[r²SCAN+rVV10] 1T-VTe2 (space group P-3m1), isolated sheet, 2 ML: density of electronic states g(E) within roughly 0.2 eV on either side of the Fermi level = 0.628 states/eV per atom, DOS spin polarization near E_F = 75.49 %, largest local spin magnetic moment μ_spin = 1.594 μ_B
[PBEsol+U] ZnMgSi2N4 (space group Pc), neutral V_Si (site 1 of 2), supercell size: 32 atoms (remark: doubtful: the moment doesn't fit the electron count, so bands are partly filled on this k-mesh): total spin magnetic moment of the cell = 2.818 μ_B, largest local spin magnetic moment μ_spin = 0.496 μ_B
[GGA-PBEsol] Pb3Cd2S3Te2 (space group R3m): ΔH_f = -0.42 eV atom⁻¹
[MACE-MPA-0 (machine-learned potential)] Ba2NaAgCu2O4 (space group P-1): V/N = 19.0 Å³/atom
[GGA-PBEsol] rock salt YSe, neutral V_Y, 32-atom supercell, Y-rich conditions (remark: doubtful): ΔE_f = 0.95 eV
[LDA] β-Co, neutral H_i, supercell size: 27 atoms: density of electronic states g(E) within roughly 0.4 eV on either side of the Fermi level = 1.193 states/eV per atom, DOS spin polarization near E_F = -43.62 %, total spin magnetic moment of the cell = 41.87 μ_B, largest local spin magnetic moment μ_spin = 1.643 μ_B
[EAM (force field)] (001) fcc Ag surface, 6.1 Å thick film: surface energy = 0.70 J m-2; vs expt.: Ag (Fm-3m): mean surface energy = 1.12 J/m² (solid at melting point)
[r²SCAN] WP (space group P-6m2), neutral P_i, supercell size: 36 atoms: largest atomic shift in the host crystal = 0.332 angstrom